First-principles data

1. monoclinic NbYO4 (space group P2/c, monoclinic), +1.2% [100] uniaxial strain: DFT-HSE06 calculated smallest direct gap 5.426 eV, energy relative to the unstrained cell 1.358 meV/atom, uniaxial stress, positive in tension 3.005 GPa [measured: unstrained NbYO4 (C2/c): optical gap 4.4 eV (luminescence excitation spectrum)]